Simulation summary

UAgSn (P6_3/mmc) by SCAN+rVV10 => net magnetic moment μ 1.06 μB/atom
Co4Pd3Ni3 (P3m1), uniaxial [11-20] strain of -1% by r2SCAN => density of states within about 0.2 eV of the Fermi energy 0.995 states/eV per atom, spin polarization near the Fermi level -70.80 %, largest atomic spin magnetic moment 2.058 μ_B
antifluorite Mg2Ge (Fm-3m) by PBEsol => incompressibility 53 GPa; vs measured: bulk modulus 54.6 GPa (Voigt average from measured stiffnesses)
HfGeO4 (I4_1/amd) by MACE-MPA-0 (machine-learned potential) => isotropic shear modulus μ (Hill approximation) 76.84 GPa, aggregate Young's modulus Y (VRH) 204.2 GPa, elastic constant C11 337.7 GPa, elastic constant C12 81.29 GPa, elastic constant C13 137.8 GPa, elastic constant C33 429.8 GPa
CO2 (P42/mnm), at 2 GPa by HSE06+D3 (remark: doubtful: two programs disagree under rVV10) => harmonic mean of the directional hole effective masses 2.491 m_e
Fe5Al4Si (P4/mmm) by r2SCAN => net magnetic moment μ 0.29 μB/atom
Zr2Si (Pnma), +2.4% (001) biaxial strain, out-of-plane dimension fixed by PET-MAD-S 1.6 (machine-learned potential) => strain-induced change in total energy 17.76 meV per atom, avg. in-plane stress (+ = tension) 5.804 GPa
RhCo4 (I4/m) by r²SCAN+SOC => density of states within about 0.2 eV of the Fermi energy 0.821 states/eV per atom, largest atomic spin magnetic moment 1.941 μ_B, maximum on-site orbital magnetic moment (absolute value) 0.072 μ_B
HfZr2TiN4 (Fmmm) by PBEsol => heat of formation -1.89 eV/atom
Ge4SeTe3 (Cm) by LDA => calculated energy gap 0.45 eV
Rb2SnH5F (I4mm), uniaxial [100] strain of +0.75% by r2SCAN => V/N 17.6 A^3/atom
Nb3WMo3 (Fmm2) by r2SCAN => longest Nb bond length in the first coordination shell 3.330 Å